Calculated properties

a-SiO₂ (4.1 OH/nm²), dicarbonyl(cyclopentadienyl)cobalt adsorbed on a full inhibitor layer of acetic acid (bound by AcOH + OH* → C2H3O2* + H2O; 3.4 per nm²), less one molecule per cell,, in-plane cell area 1.45 nm², pressure of the gas 10 Pa / transition-state theory on HSE06-D3(BJ)//r2SCAN+rVV10 (remark: not checked against measurements; one patch of a glass that a learned potential made; the slab has a lower form; with estimated vibrations) / log10(equilibrium coverage) of the molecularly adsorbed species at 250 °C, as a fraction of sites and with reactions neglected: -7.5
amorphous HfO₂ with 6.7 × 10¹⁴ F atoms/cm², reaction MoCl5 → MoCl4* + Cl* at a full inhibitor layer of butanethiol (bound by BuSH + F* → C4H9S* + HF; 4.2 per nm²), less one molecule per cell,, in-plane cell area 1.19 nm², pressure of the gas 10 Pa / transition-state theory on r2SCAN+rVV10 (remark: not checked against measurements; in the adsorbed product the ligand only bridges to the surface; one patch of a glass that a learned potential made; the product can fall back, so it assumes a further step that takes 1 s; the slab has a lower form; with estimated vibrations) / log10(net TOF / s⁻¹) at 250 °C, without competing reactions: -10.8 / log10(net TOF / s⁻¹) at 400 °C, without competing reactions: -11.4 / log10(net TOF / s⁻¹) at 550 °C, without competing reactions: -11.8
clean W(110) surface, H2O adsorbed on a full inhibitor layer of butanoic acid (bound by nPrCOOH → C4H7O* + O* + ½ H2; 4.0 per nm²), in-plane cell area 1.48 nm², pressure of the gas 10 Pa / transition-state theory on r2SCAN+rVV10 (remark: this method missed its lab check on layers' densities and losses) / log10(equilibrium coverage) of the molecularly adsorbed species at 250 °C, as a fraction of sites and with reactions neglected: -7.3
bare (100) face of TiN, trihydrido(trimethylamine)aluminium adsorbed on a full inhibitor layer of aniline (bound by aniline → C6H6N* + ½ H2; 4.5 per nm²), in-plane cell area 1.78 nm², pressure of the gas 10 Pa / transition-state theory on r2SCAN+rVV10 (remark: not checked against measurements; its electronic state is in doubt; with estimated vibrations) / log10(equilibrium coverage) of the molecularly adsorbed species at 250 °C, as a fraction of sites and with reactions neglected: -9.8
clean Ru(0001) surface, TiBr4 adsorbed on a full inhibitor layer of (dimethylamino)trimethylsilane (bound by SiMe3(NMe2) → SiC5H14N* + ½ H2; 1.9 per nm²), 1.57 nm² supercell / r2SCAN+rVV10 (remark: not checked against measurements; it binds more strongly between the inhibitors; the adsorbed precursor is ionized, so this holds only at about one per cell) / molecular adsorption energy (negative if bound): -0.98 eV
clean Cu(110) surface, reaction MoO2Cl2 → MoO2Cl* + Cl* at a full inhibitor layer of aniline (bound by aniline → C6H6N* + ½ H2; 3.7 per nm²), 1.08 nm² supercell / optB88-vdW//r2SCAN+rVV10 (remark: not checked against measurements; includes a rearrangement of the surface; the inhibitors move aside, over an unknown barrier) / energy change of reaction from isolated reactants to adsorbed products: -1.82 eV